crystal & space group & system & theory & remark & average electron effective mass [m0] \\
\hline
Ca2ZnO3 & Cmc21 & - & DFT (PBEsol) & - & 0.41 \\
orthorhombic CsTl$_2$NbTe$_2$Se$_2$ & Fmm2, no. 42 & - & DFT (PBEsol) & doubtful & 0.44 \\
Ca2Pb2Te3S & I4/mmm & - & DFT (PBEsol) & - & 0.13 \\
La2GeI2 & P-3m1 & sheet, 1 layer & r2SCAN+D3(BJ) & - & 0.31 \\